Computed values

compound; case; theory; remark; binding-energy shift of the P 2p photoemission peak from its position in the defect-free material [eV]; initial-state component of the phosphorus 2p XPS chemical shift, referenced to the defect-free host [eV]; core-hole screening component of the phosphorus 2p XPS chemical shift vs. the defect-free crystal [eV]
indium phosphide; O incorporated on the P sublattice neighboring O incorporated on the P sublattice, charge 0, atom: P with 4 In at 2.54 to 2.74 Å, 4.3 Å from the defect; r2SCAN ΔSCF; "such values missed their lab check, which had only other elements; one k-point can split like atoms by about 0.3 eV"; -0.31; -0.24; -0.07